Simulation summary

PBE predicts that NbC (Cmcm) (on the lattice of NbB) has a density of states within about 0.2 eV of the Fermi energy of 0.563 states/eV per atom and an average Fermi velocity of 5.629 10⁵ m/s.